Compound; Symmetry; Case; Method; Remark; Result
CH3NH2_ads on cobalt (0001); -; -; RPBE//rev-vdW-DF2; the same calculation in rev-vdW-DF2 missed its lab check; "adsorption energy (negative values indicate binding) -0.39 eV; formation energy E_f with respect to gaseous CH4, NH3 and H2 0.77 eV"
GeCl2(CO) → GeCl2 + CO (gas phase); -; -; CCSD(T)//ωB97X-D3(BJ); not checked against measurements; 0 K bond dissociation energy 0.10 eV
bixbyite In2O3; Ia-3; Na on In's site, C2-symmetric In site, neutral; HSE06; -; "Na self-force constant along the softest principal axis 4.9 eV/Å²; intermediate principal on-site spring constant k_mid of sodium 7.0 eV/Å²; Na self-force constant along the stiffest principal axis 7.8 eV/Å²"
zinc-blende AlP; F-43m; interstitial As; HSE06; "a lower state may be missing; the guest may have taken a host atom's site; this method missed its lab check"; highest stable charge state 3 e
gaseous N2F4⁺; -; doublet, cation of: tetrafluorohydrazine; ωB97X-D3(BJ); -; "bond length between N and F 1.288 Å; N–N interatomic distance 1.945 Å"
N vacancy with added 2 H near the interface of Si3N4 on Si(001); -; 0.1 Å into the Si from interface 1; r2SCAN; "one site in one model; not checked against measurements"; "binding energy (positive if bound) relative to 2 separate atoms of interstitial H 4.3 Å into the amorphous Si3N4 (Fermi level at the VBM of Si) 1.14 eV; binding energy (positive if bound) relative to 2 separate atoms of interstitial H 4.3 Å into the amorphous Si3N4 (Fermi level at mid-gap of Si) 1.77 eV; binding energy (positive if bound) relative to 2 separate atoms of interstitial H 4.3 Å into the amorphous Si3N4 (Fermi level at the CBM of Si) 2.33 eV"
Ti-substituted SnO2 (P42/mnm, Sn-site dopant fraction x = 4.17%, N_Ti = 1.1×10²¹ cm⁻³); -; periodic array of neutral dopants, at the undoped r2SCAN lattice, no spin-orbit coupling; HSE06 on r²SCAN geometries; not checked against measurements; rms electron–defect scattering matrix element of the dopant multiplied by supercell volume Ω, for q = 0.65 Å⁻¹ at 1.50 eV from the conduction band edge 100 eV Å³
chlorinated monoclinic HfO2(-111), with 9.2 Cl per nm²; -; reaction Hf(NMe2)3* + Cl* → Hf vacancy + HfCl(NMe2)3(g) at a top Hf atom (originally bonded to 4 O and 3 Cl), 1.31 nm² cell; rev-vdW-DF2//r²SCAN+rVV10; "not checked against measurements; includes the strain of a crowded layer; may include a rearrangement of the surface"; energy required for desorption of the etch product 1.15 eV
dissociative electron attachment to gas-phase NbBr2 yielding Br⁻ and NbBr; -; -; r²SCAN-D4//ωB97X-D3(BJ); not checked against measurements; Eth (thermochemical, 0 K) 1.01 eV
gaseous trimethoxy(propyl)silane (Si(nPr)(OMe)3); -; C atom (bonded to 2 H, C and Si), isolated molecule; RPBE ΔSCF on r²SCAN+rVV10 geometries; -; "C 1s core ionization energy (vacuum-level reference, calibrated using one measured peak) 289.75 eV; ΔBE(C 1s) vs. gas-phase CH4 (reference C bonded to 4 H) -1.09 eV"
the aqueous equilibrium [AuI2]⁻ + I⁻ ⇌ [AuI3]²⁻; -; -; ωB97M-V/C-PCM//B3LYP-D4 with no outer waters; the same calculation in ωB97M-V/SMD missed its lab check; log10 of the association constant at 25 °C -4.7
melt-quenched amorphous InGaZnO4 (quench rate 3 K/ps); -; "Zn atom (bonded to 4 O; 3.51 Å from the defect) at interstitial H (charge -1; as H on metal; nearest metals Zn at 1.8 Å, In at 1.9 Å, Zn at 2.5 Å, In at 3.4 Å and Zn at 3.5 Å)"; HSE06 on r²SCAN geometries; "such values missed their lab check; a learned potential made the glass; usually not the lowest form at this charge; includes a lasting rearrangement of the glass"; C_Q (e²qQ/h) of ⁶⁷Zn -12.6 MHz
dissociative (e,2e) reaction of gas-phase ReS2 leading to neutral ReS and the S⁺ ion; -; -; B2GP-PLYP-D3(BJ)//ωB97X-D3(BJ); "not checked against measurements; a ground state's spin is unsure"; Eth (thermochemical, 0 K) 15.57 eV
the gas-phase dissociation Ti(NMe2)(OH) → Ti(NMe2) + OH; -; -; PBE0-D3(BJ)//ωB97X-D3(BJ); "not checked against measurements; a ground state's spin is unsure"; 0 K bond dissociation energy 5.09 eV
MnCl2(10-14); -; reaction Mn* + 2 Cl* + 2 pyridine(g) → Mn vacancy + MnCl2(py)2(g) (py = pyridine) at a top Mn atom (originally bonded to 5 Cl), 1.58 nm² cell; rev-vdW-DF2//r²SCAN+rVV10; not checked against measurements; overall reaction energy, normalised to the number of atoms removed 0.17 eV
hydrogen-terminated Si(111) surface with one H atom bonded to each topmost Si; -; reaction Si-H* + AlMe2(OiPr) → Si-AlMe(OiPr)* + CH4 (ligand exchange on a hydrogen-ended surface), 1.15 nm² cell; r²SCAN+rVV10; -; "saddle-point distance R(H···C) of the bond formed in the reaction 1.57 Å; saddle-point distance R(Al···Si) of the bond formed in the reaction 2.77 Å; TS bond length of the scissile Si-H bond 1.85 Å; TS bond length of the scissile Al-C bond 2.08 Å; lower limit for the imaginary reaction-coordinate frequency of the activated complex 1117 1/cm"